DFT results

Within HSE06, a F substitutional on C paired with a vanadium substitutional on Si in 4H-SiC (4H polytype, charge +1, spin 3/2, on the hexagonal site of C and the quasi-cubic site of Si, about C1 symmetry, nucleus: F with 2 Si at 1.91 Å and 1 V at 2.05 Å, part of the defect, 2.05 Å from the atom with the most spin) (remark: this charge is never the stable one; a state with opposed spins is lower; the ground state is unsure; in a test radical the isotropic part was over 25% off the all-electron value) is found to have a ¹⁹F hyperfine A-tensor eigenvalue with the smallest absolute value of 288 MHz, a middle-magnitude ¹⁹F HFC tensor principal component of 294 MHz, a largest-magnitude principal value of the ¹⁹F hyperfine tensor of 368 MHz and a core spin-polarization component of the ¹⁹F isotropic HFCC of -11.4 MHz.
Within HSE06, a Nb substitutional on Hf paired with an interstitial F atom in monoclinic HfO₂ in No. 14 (charge -2, spin 1, about C1 symmetry, nucleus: F with 3 Hf at 2.19 to 2.40 Å and 5 O at 2.28 to 2.51 Å, part of the defect, 3.26 Å from the atom with the most spin) (remark: in a test radical the isotropic part was over 25% off the all-electron value) is found to have a ¹⁹F hyperfine A-tensor eigenvalue with the smallest absolute value of -1.08 MHz, a middle-magnitude ¹⁹F HFC tensor principal component of -2.07 MHz, a largest-magnitude principal value of the ¹⁹F hyperfine tensor of 7.20 MHz and a core spin-polarization component of the ¹⁹F isotropic HFCC of -1.03 MHz.